metavanadic acid (P21/c), (010) slab; r2SCAN+U+rVV10; γ_surf: 0.52 J/m^2
low-temperature phase manganese bismuth, (21-30) slab; r2SCAN+rVV10; γ_surf: 0.90 J/m^2
V2Re (P42/mnm), (001) slab; r²SCAN; γ_surf: 2.94 J/m^2
CaScGaSiO6 (P21/c), (110) slab; r²SCAN; γ_surf: 1.02 J/m^2
Ta4FeSiB2 (I4/mcm), (211) slab; r²SCAN; γ_surf: 3.08 J/m^2
Ti6Ru6OsAl (C2/m), (20-3) slab; r²SCAN; γ_surf: 2.96 J/m^2
Hf9Ta7N24 (Pm), (10-1) slab; r²SCAN; γ_surf: 2.02 J/m^2
Co4Al5Si (P3m1), (11-20) slab; r²SCAN; γ_surf: 1.88 J/m^2
CaReO4 (I41/amd), (100) slab; r²SCAN (remark: perhaps lowered by a distortion); γ_surf: 0.37 J/m^2
orthorhombic silver aluminate, (110) slab; r²SCAN; γ_surf: 1.16 J/m^2
Mn2Fe7Si3 (P3m1), (10-13) slab; r²SCAN; γ_surf: 2.28 J/m^2
MgAs2 (I4122), (211) slab; r²SCAN (remark: may be polar); γ_surf: 0.66 J/m^2